Calculated properties

transition-state theory on ωB97M-V//r2SCAN+rVV10 gives the reaction O-[C4H12NSi]* + Zr(NMe2)4 → O-Zr(NMe2)3* + [C4H12NSi]NMe2 (Zr(NMe2)4 = tetrakis(dimethylamido)zirconium) at a full inhibitor layer of bis(dimethylamino)dimethylsilane (bound by SiMe2(NMe2)2 + H* → SiC4H12N* + C2H7N; 2.1 per nm²), less one molecule per cell, on amorphous SiO2 with 4.1 OH per nm² (1.45 nm² cell, gas at 10 Pa) (remark: not checked against measurements; one patch of a glass that a learned potential made; the reference layer relaxed to a lower form; the slab has a lower form; with estimated vibrations) a log10 of the forward rate constant from the adsorbed state (s⁻¹) at 250 °C of -2.7.